DFT results

According to DFT (PBEsol), the (110) facet of LaYRuCu intermetallic (space group F-43m) (9.8 Å thick) has a work function of 2.97 eV. At the DFT (r2SCAN) level, the (110) facet of tantalum niobium chromium nitride Ta2Nb2CrN5 (space group I4mm) (8.6 Å thick) (remark: not the ground state) shows a work function of 3.03 eV. According to BEEF-vdW, the (010) facet of Ge2PSc6Te3 (space group C2/m) (5.9 Å thick) has a work function of 4.18 eV. According to DFT (r2SCAN), the (010) facet of La6PtZn5 intermetallic (space group Cmmm) (7.8 Å thick) has a work function of 3.14 eV.